Calculated properties

- Mo(110)/wz-Al0.67Sc0.33N(0001)/Mo(110) heterostructure under short-circuit conditions, 8 cation planes thick, ordered alloy with zigzag chains of the rarer cation, bcc Mo strained to fit the film, abrupt single-domain model, with Ta in place of the metal of the electrode's first plane at its top interface, polarized toward the top interface: PBEsol on r2SCAN+rVV10 geometries (remark: the same calculation in HSE06 missed its lab check) electron barrier height for polarization directed away from the interface 0.82 eV, electron Schottky barrier height with polarization pointing toward the interface 1.18 eV, hole injection barrier at the electrode from which the polarization points away 2.04 eV, hole barrier height for polarization directed toward the interface 1.68 eV
- diamond cubic Si (space group Fd-3m), sulfur–antimony complex (S_Si–Sb_Si), in its lowest form at each charge: HSE relaxation volume of the defect with charge 0 9.2 Å3, formation energy sensitivity to equibiaxial tensile strain in the (001) plane for the defect with charge 0, ∂E_form/∂ε -71 meV/%, dE_f/dε for uniaxial stress ∥ [110] (ε > 0 in tension, q = 0, min. over orientations) -66 meV/%, strain derivative of the defect formation energy for uniaxial stress along [110] (tensile strain positive), charge state 0, maximum over defect orientations 1 meV/%
- missing In atom with H added, near the boundary of amorphous HfO2 on amorphous In2O3, 3.0 Å into the amorphous In2O3 from interface 1: HSE (remark: one site in one model; includes a wider rearrangement of the stack; its depth differs with its charge; not checked against measurements) hydrogen binding energy (positive when bound, relative to the free atom) for a charge-conserving reaction at q = +1 3.96 eV
- initially bare ZrN(100), after adsorbing 7.2 F per nm², removal of one surface atom as NF3(g), 0.84 nm² cell: r2SCAN+rVV10 (remark: not checked against measurements; an upper bound) lowest-energy removal cost among the sites examined, any ligands taken off the surface 16.22 eV
- bare (111)-oriented iridium surface, ordered monolayer of the alkyne C8H6 (R-C≡CH → RCC* + ½ H2, R = phenyl), 3.93 molecules per nm², 2 per cell: optB88-vdW on rev-vdW-DF2 geometries (remark: not checked against measurements; a thicker slab probably binds a little more strongly) monolayer formation energy per molecule from the uncoated substrate and the vapor (negative values favorable) -2.01 eV
- hydroxylated (101) face of α-cristobalite SiO2 with 4.9 OH nm⁻² present as single silanols, loss peak (mostly the O-H stretch of weakly hydrogen-bonded OH bonded to Si; the lower in wavenumber of 2 such) in the infrared difference spectrum (after less before, reacting groups only, field normal to the surface, 20 cm-1 line width) of the step O-SiMe3* + HfCl4 → O-HfCl3* + SiMe3Cl (earlier: SiMe3(NMe2) binds at O-H and loses NMe2 as HNMe2), 1.6 nm² cell: r2SCAN+rVV10 (remark: such values missed their lab check in r2SCAN+rVV10; the product may have lower forms) harmonic vibrational frequency 3696 cm-1
- W diffusion in bulk Rh: GGA-PBEsol (remark: the same calculation in r2SCAN missed its lab check) Em of the substitutional W–Rh vacancy pair 2.48 eV
- TiN (space group Fm-3m), Ir migration by the vacancy mechanism, on N's site, paired with a vacancy of N: r²SCAN (remark: not checked against measurements) solute–vacancy binding energy (positive = attractive) 0.08 eV
- amorphous indium-gallium oxide (2:1 In:Ga), O atom (bonded to 2 In and 1 Ga; 3.73 Å from the defect) at interstitial H (charge -1; as a hydroxyl; nearest metals In at 2.6 Å, In at 2.8 Å, In at 2.8 Å, In at 2.8 Å and Ga at 2.8 Å): r²SCAN (remark: not checked against measurements; a learned potential made the glass; metals trap two of the electrons, and in HSE06 such forms are almost never as stable as charge +1; includes a lasting rearrangement of the glass; without the cell's charged background, about 0.2 eV higher per unit of positive charge; with the core hole its sign may differ) O 1s XPS binding energy shift (initial-state approximation) referenced to the mean of all O sites in the defect-free film 0.05 eV, initial-state chemical shift of the O 1s XPS binding energy from the same atom's defect-free value 0.20 eV
- Ge(110):H (1 H per top Ge), etch step (*Ge)(*GeH)2GeH + N2O(g) → (*GeH)2GeH-O-*Ge + N2(g) (N2O inserting O into the Ge-Ge back bond), 1.36 nm² cell: HSE06-D3(BJ)//r2SCAN+rVV10 (remark: r2SCAN+rVV10 missed its lab check on barriers) activation energy from the adsorbed state 2.58 eV, transition-state energy relative to the separated reactants 2.43 eV, reverse barrier from the adsorbed products 4.90 eV, overall activation barrier including desorption (largest uphill energy difference from any state to a later one) 2.58 eV
- amorphous In-Ga-Zn-O (In:Ga:Zn = 2:3:1), Ga atom (bonded to 5 O; to 4 O without the defect; 3.99 Å from the defect) at an O vacancy (charge +2; the missing O was bonded to 1 In and 2 Ga; nearest metals Ga at 1.9 Å, Ga at 2.3 Å, In at 2.5 Å, In at 3.0 Å and Ga at 3.2 Å): r²SCAN (remark: not checked against measurements; a learned potential made the glass; without the cell's charged background, about 0.2 eV higher per unit of positive charge; with the core hole its sign may differ) Ga 1s XPS binding energy shift (initial-state approximation) referenced to the mean of all Ga sites in the defect-free film -0.06 eV, initial-state chemical shift of the Ga 1s XPS binding energy from the same atom's defect-free value -0.18 eV
- gas-phase dissociative electron attachment e⁻ + Sb(NEtMe)2(OH) → Sb(NEtMe)2⁻ + OH: B2GP-PLYP-D3(BJ)//ωB97X-D3(BJ) (remark: not checked against measurements) thermochemical threshold at 0 K 2.60 eV
- bare (111)-oriented copper surface, C atom (bonded to 3 H and C; C-C 1.52 Å; one of 2 alike) of intact adsorbed Ti(OiPr)4, coverage 0.67 per nm²: PBEsol ΔSCF on r2SCAN+rVV10 geometries (remark: not checked against measurements; the hole is probably overscreened in this small cell; a charge-transfer final state, so the main line may lie higher) core-level C 1s binding-energy shift (relative to C bonded to 3 H and C in gaseous Ti(OiPr)4, after adding the adsorbate-free surface's work function) 1.08 eV
- amorphous In-Ga-Zn-O (In:Ga:Zn = 2:1:2), In atom (neighbours O at 2.18, 2.18, 2.19 and 2.22 Å; H at 1.89 and 2.10 Å; nearest metal Zn at 3.00 Å; 1.89 Å from the defect) at an O vacancy holding two H (charge 0; as two H on metals; the missing O was bonded to 3 In and 1 Zn; nearest metals In at 2.0 Å, Zn at 2.1 Å, In at 2.2 Å, In at 2.3 Å and Zn at 3.6 Å): HSE06 on r2SCAN geometries (remark: such values missed their lab check, which had only other elements; a learned potential made the glass) ¹¹⁵In quadrupolar coupling constant C_Q -177 MHz, electric field gradient asymmetry parameter 0.84
- baddeleyite-type HfO2, tungsten–hydrogen complex (W_Hf–H_i), charge 0, spin 1/2, about C1 symmetry, nucleus: H with 1 W at 1.64 Å, part of the defect, 1.64 Å from the atom with the most spin: r2SCAN on HSE06 geometries ¹H isotropic hyperfine coupling constant -55.7 MHz, T(¹H) (A∥ = A_iso + 2T) 10.3 MHz, net unpaired spin inside the atomic Voronoi polyhedron -0.003 electrons
- a 4-atom Ti cluster on β-Si3N4(10-10) with 4.5 NH2 and 4.5 NH per nm², unreacted with the surface: HSE06+D3(BJ)//r2SCAN+rVV10 (remark: the same calculation in r2SCAN+rVV10 missed its lab check; may include a change of the surface itself; rests on an intact structure that is metastable against reacting with the surface; the flat form isn't level) heaped or upright minus flat-lying energy difference -0.20 eV
- bixbyite In2O3 (space group Ia-3), nitrogen dopant on an oxygen site, net spin 1 μB at charge 0 and 0 μB at charge -1: r²SCAN (remark: such values missed their lab check) reorganization energy in charge state 0, from the optimized geometry of charge state -1 0.74 eV, Huang-Rhys parameter for charge state 0, from the relaxed geometry of charge state -1 21, accepting-mode phonon energy ħΩ for charge state 0, along the 0/-1 configuration coordinate 29 meV, reorganization energy in charge state -1, from the optimized geometry of charge state 0 0.93 eV, Huang-Rhys parameter for charge state -1, from the relaxed geometry of charge state 0 23, accepting-mode phonon energy ħΩ for charge state -1, along the 0/-1 configuration coordinate 36 meV
- aluminum arsenide (AlAs) (space group F-43m), in compression along [100], other stresses relaxed: r²SCAN transverse strain perpendicular to the loading direction and to [010] at 0.8% compressive strain 0.3 %, transverse strain perpendicular to the loading direction and to [010] at 2% compressive strain 0.7 %, transverse strain perpendicular to the loading direction and to [010] at 4% compressive strain 1.4 %, transverse strain perpendicular to the loading direction and to [010] at 6% compressive strain 2.1 %, transverse strain perpendicular to the loading direction and to [010] at 8% compressive strain 2.9 %, transverse strain perpendicular to the loading direction and to [010] at 10% compressive strain 3.7 %
- F + AlH(CH3)2 → HF + AlH(CH2)(CH3) (abstraction, gas phase): CCSD(T)//ωB97X-D3(BJ) (remark: the same calculation in ωB97M-V missed its lab check on activation energies; the saddle lies below the separated products) activation enthalpy ΔH‡ at 298 K for the doublet pathway from isolated reactants -189.2 kJ/mol
- gaseous CoCp(PMe3), name: (cyclopentadienyl)(trimethylphosphine)cobalt: ωB97M-V//ωB97X-D3(BJ) (remark: not checked against measurements; more diffuse functions might bind the anion more; the ion is at best metastable; a dipole-bound anion wouldn't show in this basis) adiabatic electron affinity -0.24 eV
- the gas-phase dissociation Zr(SiH3)(NMe2)3⁻ → Zr(NMe2)3 + SiH3⁻: ωB97M-V//ωB97X-D3(BJ) (remark: not checked against measurements) reaction energy for dissociation at 0 K 1.66 eV
- amorphous Al2O3 on monolayer MoS2, O atom (bonded to 1 S at 1.51 Å and 1 Al at 1.94 Å with an angle of 146°; 0.0 Å from the defect's centre; 0.1 Å into the amorphous Al2O3 from the interface) at an O dangling bond (backed by two Al) (charge +1; 0.1 Å into the amorphous Al2O3 from the interface) in a stack: r2SCAN ΔSCF on HSE06+D3(BJ) geometries (remark: atoms' shifts narrowly missed their lab check; one small model of the interface; includes a wider rearrangement of the stack; atoms move off their sites; the defect has rebonded away from its first site) O 1s BE shift (reference: mean peak position inside the amorphous Al2O3, defect absent) 1.12 eV
- clean rutile GeO2 (110) surface, ordered monolayer of the alcohol C10H5F17O (R-OH → RO* + H*, R = 1H,1H,2H,2H-perfluorodecyl, H* on a surface anion), 3.74 molecules per nm², 2 per cell: optB88-vdW on rev-vdW-DF2 geometries (remark: this kind of calculation missed its lab check; sensitive to the slab's thickness; such changes were mostly too negative; protons moved, so the layer isn't quite the equation's product) coating-induced work function change Δφ from the vacuum level shift under flat-band conditions -0.78 eV
- V (space group Im-3m), in tension along [100], other stresses relaxed: r²SCAN (remark: past the first instability in r2SCAN) bond length d of the most stretched V–V pair at a tensile strain of 20% 3.579 Å